First-principles data

reduced-density amorphous InGaZnO$_4$ (ρ = 5.53 g cm⁻³), O atom (bonded to 2 In and 2 Zn at 2.02 to 2.32 Å), defect-free, melt-quenched sample 7 by r²SCAN with semicore states (remark: such values missed their lab check; a learned potential made the glass) => electric quadrupole coupling constant C_Q of the O-17 nucleus -2.79 MHz